DFT results

Formula	Space group	Theory	Result
sodium hexafluorotantalate	Fm-3m	r2SCAN shifted to the HSE06 gap	direct-transition absorption onset at α = 10 × 10⁴ cm⁻¹ 9.19 eV; absorption coefficient at 589 nm from direct transitions 0.00 per μm; theoretical maximum power conversion efficiency of a 0.5 μm thick solar cell from direct absorption 0.0 %
ZrICl2	Cmcm	r2SCAN+rVV10 shifted to the HSE06 gap	direct-transition absorption onset at α = 10 × 10⁴ cm⁻¹ 1.03 eV; theoretical maximum power conversion efficiency of a 0.5 μm thick solar cell from direct absorption 24.8 %
double perovskite Ba2ScNbO6	-	r2SCAN shifted to the HSE06 gap	direct-transition absorption onset at α = 10 × 10⁴ cm⁻¹ 4.81 eV; absorption coefficient at 589 nm from direct transitions 0.00 per μm; theoretical maximum power conversion efficiency of a 0.5 μm thick solar cell from direct absorption 0.0 %
KYb3F10	Fm-3m	r2SCAN shifted to the HSE06 gap	direct-transition absorption onset at α = 10 × 10⁴ cm⁻¹ 6.55 eV; absorption coefficient at 589 nm from direct transitions 0.00 per μm; theoretical maximum power conversion efficiency of a 0.5 μm thick solar cell from direct absorption 0.0 %
Cs2NaFeF6	Fm-3m	r2SCAN+U shifted to the HSE06 gap	direct-transition absorption onset at α = 10 × 10⁴ cm⁻¹ 6.13 eV; absorption coefficient at 589 nm from direct transitions 0.00 per μm; theoretical maximum power conversion efficiency of a 0.5 μm thick solar cell from direct absorption 0.0 %
Rb3IrH6	Fm-3m	r2SCAN shifted to the HSE06 gap	direct-transition absorption onset at α = 10 × 10⁴ cm⁻¹ 5.68 eV; absorption coefficient at 589 nm from direct transitions 0.00 per μm; theoretical maximum power conversion efficiency of a 0.5 μm thick solar cell from direct absorption 0.0 %
Gd3Al5O12 garnet	-	r2SCAN shifted to the HSE06 gap	direct-transition absorption onset at α = 10 × 10⁴ cm⁻¹ 6.61 eV; absorption coefficient at 589 nm from direct transitions 0.00 per μm; theoretical maximum power conversion efficiency of a 0.5 μm thick solar cell from direct absorption 0.0 %
SrAg2CuCl6	P1	r2SCAN+rVV10 shifted to the HSE06 gap	direct-transition absorption onset at α = 10 × 10⁴ cm⁻¹ 1.87 eV
K2NpSnO6	Fm-3m	r2SCAN shifted to the HSE06 gap	direct-transition absorption onset at α = 10 × 10⁴ cm⁻¹ 4.15 eV; absorption coefficient at 589 nm from direct transitions 0.00 per μm; theoretical maximum power conversion efficiency of a 0.5 μm thick solar cell from direct absorption 0.0 %
NaTl2AsF6	Fm-3m	r2SCAN shifted to the HSE06 gap	direct-transition absorption onset at α = 10 × 10⁴ cm⁻¹ 5.24 eV; absorption coefficient at 589 nm from direct transitions 0.00 per μm; theoretical maximum power conversion efficiency of a 0.5 μm thick solar cell from direct absorption 0.0 %
KLi3Ca4Cl12	Im-3	r2SCAN+rVV10 shifted to the HSE06 gap	direct-transition absorption onset at α = 10 × 10⁴ cm⁻¹ 7.41 eV; absorption coefficient at 589 nm from direct transitions 0.00 per μm; theoretical maximum power conversion efficiency of a 0.5 μm thick solar cell from direct absorption 0.0 %
helvine (Be3Mn4Si3O12S)	-	r2SCAN+U shifted to the HSE06 gap	direct-transition absorption onset at α = 10 × 10⁴ cm⁻¹ 5.81 eV; absorption coefficient at 589 nm from direct transitions 0.00 per μm; theoretical maximum power conversion efficiency of a 0.5 μm thick solar cell from direct absorption 0.0 %
Pd2In2O7	Fd-3m	r2SCAN shifted to the HSE06 gap	direct-transition absorption onset at α = 10 × 10⁴ cm⁻¹ 3.69 eV; absorption coefficient at 589 nm from direct transitions 0.00 per μm; theoretical maximum power conversion efficiency of a 0.5 μm thick solar cell from direct absorption 1.2 %
Rb2CeTeO6	Fm-3m	r2SCAN shifted to the HSE06 gap	direct-transition absorption onset at α = 10 × 10⁴ cm⁻¹ 3.51 eV; absorption coefficient at 589 nm from direct transitions 0.00 per μm; theoretical maximum power conversion efficiency of a 0.5 μm thick solar cell from direct absorption 1.3 %
ordered Cs0.25Rb0.75Cl	Pm-3m	r2SCAN+rVV10 shifted to the HSE06 gap	direct-transition absorption onset at α = 10 × 10⁴ cm⁻¹ 7.01 eV; absorption coefficient at 589 nm from direct transitions 0.00 per μm; theoretical maximum power conversion efficiency of a 0.5 μm thick solar cell from direct absorption 0.0 %
La(SeO3)2	P21/c	r2SCAN shifted to the HSE06 gap	direct-transition absorption onset at α = 10 × 10⁴ cm⁻¹ 1.59 eV; theoretical maximum power conversion efficiency of a 0.5 μm thick solar cell from direct absorption 30.0 %